{"compound": "zinc blende boron arsenide", "system": "hafnium-on-boron substitution, q = +1, with off-site relaxation of the hafnium atom", "method": "HSE06 hybrid DFT", "remark": "from a small supercell, whose images affect the defect strongly", "distance from Hf to As (the 3 nearest As among the neighbors of Hf and of its starting site) [Å]": 2.40, "stretching force constant between Hf and As (the 3 nearest As among the neighbors of Hf and of its starting site) [eV/Å²]": 17.0, "distance from Hf to B (the 3 nearest B among the neighbors of Hf and of its starting site) [Å]": 2.64, "stretching force constant between Hf and B (the 3 nearest B among the neighbors of Hf and of its starting site) [eV/Å²]": 1.8, "distance from Hf to As (the 4th nearest As among the neighbors of Hf and of its starting site) [Å]": 2.89, "stretching force constant between Hf and As (the 4th nearest As among the neighbors of Hf and of its starting site) [eV/Å²]": 2.3}
{"compound": "zinc blende indium arsenide", "space_group": "F-43m, cubic", "system": "hafnium-on-indium substitution, q = +1", "method": "DFT (PBEsol)", "distance from Hf to As (the 4 nearest As) [Å]": 2.59}